Q: What does r2SCAN meta-GGA give for a neutral sulfur vacancy in monoclinic PbGeS2 in P2_1/c (S-rich chemical potentials)?
A: The formation energy is 2.16 eV.

Task: estimate the r²SCANh result for a neutral O vacancy in La2Sn2O7 in Fd-3m (O-rich).
Answer: formation energy 4.88 eV

Q: What does r2SCAN meta-GGA give for a neutral manganese vacancy in hexagonal ScMnGe in P-62m (Mn-rich chemical potentials)?
A: The formation energy is 0.99 eV.

Task: estimate the r2SCAN meta-GGA result for a neutral oxygen vacancy in langasite-type Sr3Ga3TaSi2O14 (O-rich chemical potentials).
Answer: formation energy 5.01 eV

Task: estimate the r2SCAN meta-GGA result for a neutral N vacancy in Ti8CN7 in Fm-3m (N-rich).
Answer: formation energy 2.59 eV

Task: estimate the r2SCAN meta-GGA result for a neutral oxygen vacancy in orthorhombic SrZnO2 in Pnma (O-rich chemical potentials).
Answer: formation energy 4.75 eV

Task: estimate the r2SCAN meta-GGA result for a neutral O vacancy in K2WO4 in C2/m (O-rich).
Answer: formation energy 5.06 eV

Q: What does r²SCAN+rVV10 give for a neutral Se vacancy in HgIn4As4Se in R3m (Se-rich)?
A: The formation energy is 1.88 eV.